DFT results

Calculations on (001)-oriented polar orthorhombic Hf0.5Zr0.5O2 (space group Pca2_1) between short-circuited (111)-oriented aluminum electrodes (8 cation planes thick, ordered alloy, fcc Al strained to fit the film, abrupt single-domain model, polarization counted from cubic fluorite, at the interface that the polarization points away from) with r2SCAN+rVV10 (remark: not checked against measurements; the electrode is strained by up to 6.9%) yield an areal density of contacts from the film's Hf to the electrode's Al of 7.6 per nm², a shortest length of contacts from the film's Hf to the electrode's Al of 3.45 Å and a mean length of contacts from the film's Hf to the electrode's Al of 3.47 Å.
Calculations on the gas-phase reaction PMe2Et → PMe2 + Et with r2SCAN-D4//PBE0-D3(BJ) yield a bond dissociation enthalpy at 298 K of 267.0 kJ/mol.